Computed values

r2SCAN gives Ni7 Pt4 Te1 (space group #123) a shear elastic modulus of 76 GPa and a Young's modulus of elasticity of 201 GPa.
r2SCAN predicts that Ba8Zr3Ta4O24 (space group I4/mmm) has a shear elastic modulus of 88 GPa and a Young's modulus of elasticity of 221 GPa.
r2SCAN predicts that Ac3 Ge1 S2 (space group #71) has a shear elastic modulus of 38 GPa and a Young's modulus of elasticity of 95 GPa.
r2SCAN+rVV10 gives Np2Te3 (space group Pnma) a shear elastic modulus of 31 GPa and a Young's modulus of elasticity of 77 GPa.
PBEsol predicts that Cu1 Ir1 Mg1 (space group #74) has a shear elastic modulus of 60 GPa and a Young's modulus of elasticity of 160 GPa.
r2SCAN gives Ag1 Cu1 Rb1 Te4 V1 (space group #40) a shear elastic modulus of 6 GPa and a Young's modulus of elasticity of 17 GPa.
r2SCAN predicts that F2 O12 Y8 (space group #12) has a shear elastic modulus of 57 GPa and a Young's modulus of elasticity of 151 GPa.
r2SCAN gives Co7 Sn4 Zr4 (space group #215) a shear elastic modulus of 79 GPa and a Young's modulus of elasticity of 202 GPa.